{"formula": "amorphous HfO2 with 6.7 OH per 100 Å² of surface", "case": "reaction Hf(NMe2)4 → HfC8H24N4(H)* (in which the surface's O-H bond parts, with what it took from the surface in brackets; Hf(NMe2)4 = tetrakis(dimethylamido)hafnium) at a full inhibitor layer of phenylphosphonic acid (bound by PhPO3H2 + OH* → PC6H5O3* + H* + H2O; 3.3 per nm²), 1.19 nm² slab cell, gas phase at 10 Pa", "xc": "transition-state theory on optB88-vdW//r2SCAN+rVV10", "remark": "not checked against measurements; one patch of a glass that a learned potential made; the product can fall back, so it assumes a further step that takes 1 s; with estimated vibrations", "log10 of the net rate per site in s⁻¹, ignoring competing reactions (150 °C)": -13.2, "log10 of the net rate per site in s⁻¹, ignoring competing reactions (250 °C)": -14.6, "log10 of the net rate per site in s⁻¹, ignoring competing reactions (350 °C)": -15.6}
{"formula": "bare Cu(100) surface", "case": "reaction [C6H6N]* + Hf(NMe2)4 → NMe2* + [C6H6N]Hf(NMe2)3 (Hf(NMe2)4 = tetrakis(dimethylamido)hafnium) at a full inhibitor layer of aniline (bound by aniline → C6H6N* + ½ H2; 3.9 per nm²), 1.01 nm² slab cell, gas phase at 10 Pa", "xc": "transition-state theory on r2SCAN+rVV10", "remark": "not checked against measurements; a surface atom is drawn up, over an unknown barrier; an inhibitor lifts off the surface, over an unknown barrier; an unconfirmed saddle; the separated products may be too high; with estimated vibrations", "log10 of the net rate per site in s⁻¹, ignoring competing reactions (150 °C)": -29.6, "log10 of the net rate per site in s⁻¹, ignoring competing reactions (250 °C)": -23.4, "log10 of the net rate per site in s⁻¹, ignoring competing reactions (350 °C)": -19.3}
{"formula": "bare TiN(100) slab", "case": "reaction [C9H15N2]* + Ru(tmm)(CO)3 → [C9H15N2]Ru(tmm)(CO)2* + CO (Ru(tmm)(CO)3 = tricarbonyl(trimethylenemethane)ruthenium) at a full inhibitor layer of 1,3-diisopropylimidazol-2-ylidene (bound by IiPr → C9H15N2* + ½ H2; 1.7 per nm²), less one molecule per cell,, 1.78 nm² slab cell, gas phase at 10 Pa", "xc": "transition-state theory on r2SCAN+rVV10", "remark": "not checked against measurements; a lower path may exist; an upper limit; from a constrained structure, not a true saddle; other bonds change too; the final products' energy is unknown; the true top may be higher; with estimated vibrations", "log10 of the net rate per site in s⁻¹, ignoring competing reactions (150 °C)": -22.4, "log10 of the net rate per site in s⁻¹, ignoring competing reactions (250 °C)": -17.2, "log10 of the net rate per site in s⁻¹, ignoring competing reactions (350 °C)": -14.9}
{"formula": "amorphous SiO2 with 4.1 OH per 100 Å² of surface", "case": "reaction O-[C10H23Si]* + HfCp(NMe2)3 → O-Hf(C5H5)(NMe2)2* + [C10H23Si]NMe2 (HfCp(NMe2)3 = (cyclopentadienyl)tris(dimethylamido)hafnium) at a full inhibitor layer of (dimethylamino)dimethyl(octyl)silane (bound by SiMe2(nOct)(NMe2) + H* → SiC10H23* + C2H7N; 2.8 per nm²), 1.45 nm² slab cell, gas phase at 10 Pa", "xc": "transition-state theory on optB88-vdW//r2SCAN+rVV10", "remark": "not checked against measurements; a higher saddle may lie on the way; a spectator ligand has slipped on or left its metal; an unconfirmed saddle; one patch of a glass that a learned potential made; the separated products may be too high; the slab has a lower form; with estimated vibrations", "log10 of the net rate per site in s⁻¹, ignoring competing reactions (150 °C)": -36.3, "log10 of the net rate per site in s⁻¹, ignoring competing reactions (250 °C)": -29.6, "log10 of the net rate per site in s⁻¹, ignoring competing reactions (350 °C)": -25.6}
{"formula": "bare Ru(0001) surface", "case": "reaction Ru(acac)3 → Ru(acac)2* + acac* (Ru(acac)3 = tris(acetylacetonato)ruthenium) at a full inhibitor layer of bis(dimethylamino)dimethylsilane (bound by SiMe2(NMe2)2 → SiC6H17N2* + ½ H2; 1.9 per nm²), 1.57 nm² slab cell, gas phase at 10 Pa", "xc": "transition-state theory on optB88-vdW//r2SCAN+rVV10", "remark": "not checked against measurements; a structure isn't fully relaxed; a surface atom is drawn up, over an unknown barrier; from a constrained structure, not a true saddle; the final products' energy is unknown; with estimated vibrations", "log10 of the net rate per site in s⁻¹, ignoring competing reactions (150 °C)": -54.8, "log10 of the net rate per site in s⁻¹, ignoring competing reactions (250 °C)": -45.4, "log10 of the net rate per site in s⁻¹, ignoring competing reactions (350 °C)": -39.2}
{"formula": "β-Si3N4(0001) surface terminated with 6.0 Si-H and 6.0 NH groups per nm²", "case": "reaction Si-H* + MoF6 → Si-F* + MoHF5, 1.50 nm² slab cell, gas phase at 10 Pa", "xc": "transition-state theory on optB88-vdW//r2SCAN+rVV10", "remark": "r2SCAN+rVV10 missed its lab check on sticking probabilities; includes a rearrangement of the surface; the adsorbed molecule has a nearly broken bond", "log10 of the net rate per site in s⁻¹, ignoring competing reactions (150 °C)": -8.3, "log10 of the net rate per site in s⁻¹, ignoring competing reactions (250 °C)": -4.7, "log10 of the net rate per site in s⁻¹, ignoring competing reactions (350 °C)": -3.5, "log10 of the net rate per site in s⁻¹, ignoring competing reactions (450 °C)": -3.0}
{"formula": "bare W(110)", "case": "reaction Mo(C6H6)2 → C12H11Mo* + H* (by C-H scission) at a full inhibitor layer of acetylacetone (enol) (bound by Hacac → C5H7O2* + ½ H2; 2.7 per nm²), 1.48 nm² cell, gas at 10 Pa", "xc": "transition-state theory on r2SCAN+rVV10", "remark": "not checked against measurements; a structure isn't fully relaxed; an unconfirmed saddle; assumes that the H is carried off; the top may be a constrained point on the way into the layer; with estimated vibrations", "log10 of the net rate per site in s⁻¹, ignoring competing reactions (150 °C)": -27.4, "log10 of the net rate per site in s⁻¹, ignoring competing reactions (250 °C)": -22.3, "log10 of the net rate per site in s⁻¹, ignoring competing reactions (350 °C)": -18.8}
{"formula": "hydroxylated wurtzite ZnO(0001), with 5.6 bridging OH per nm²", "case": "reaction [C4H9S]* + HfCl4 → Cl* + [C4H9S]HfCl3 at a full inhibitor layer of butanethiol (bound by BuSH + OH* → C4H9S* + H2O; 5.5 per nm²), less one molecule per cell,, 1.44 nm² cell, gas at 10 Pa", "xc": "transition-state theory on r2SCAN+rVV10", "remark": "not checked against measurements; no saddle was found; other bonds change too; the adsorbed product is only the whole precursor, with a bridging ligand; the polar slab has an unscreened field; the products lie above the transition state; with estimated vibrations", "log10 of the net rate per site in s⁻¹, ignoring competing reactions (150 °C)": -8.9, "log10 of the net rate per site in s⁻¹, ignoring competing reactions (250 °C)": -6.1, "log10 of the net rate per site in s⁻¹, ignoring competing reactions (350 °C)": -4.1}